HSE06-D3(BJ)//r2SCAN+rVV10 run on clean GaSb(110) surface, neutral Be atom on Ga's site, 1.58 nm² cell (remark: r2SCAN+rVV10 missed its lab check; its electronic state is in doubt) finished: E_seg (layer 6 → top layer), negative if favorable = 0.30 eV, E(layer 2) − E(layer 6) = 0.11 eV, ΔE_seg from layer 6 to layer 3, negative when the atom prefers layer 3 = -0.01 eV, fourth-layer segregation energy, referenced to the sixth layer, negative if favourable = -0.02 eV
RPBE//r2SCAN+rVV10 run on clean AlN(10-10) surface, neutral As atom on N's site, 1.23 nm² cell (remark: r2SCAN+rVV10 missed its lab check) finished: E_seg (layer 6 → top layer), negative if favorable = -4.07 eV, E(layer 2) − E(layer 6) = -1.44 eV, fourth-layer segregation energy, referenced to the sixth layer, negative if favourable = -0.12 eV
ωB97M-V//r2SCAN+rVV10 run on Ge(110) surface covered with adsorbed hydrogen, neutral Pb atom on Ge's site, 1.36 nm² cell (remark: r2SCAN+rVV10 missed its lab check) finished: E_seg (layer 6 → top layer), negative if favorable = 0.14 eV, E(layer 2) − E(layer 6) = -0.08 eV, ΔE_seg from layer 6 to layer 3, negative when the atom prefers layer 3 = -0.02 eV, fourth-layer segregation energy, referenced to the sixth layer, negative if favourable = -0.01 eV
ωB97M-V//r2SCAN+rVV10 run on clean InP(110) surface, neutral Al atom on In's site, 1.47 nm² cell (remark: r2SCAN+rVV10 missed its lab check) finished: E_seg (layer 6 → top layer), negative if favorable = 0.25 eV, E(layer 2) − E(layer 6) = -0.04 eV, ΔE_seg from layer 6 to layer 3, negative when the atom prefers layer 3 = 0.00 eV, fourth-layer segregation energy, referenced to the sixth layer, negative if favourable = -0.01 eV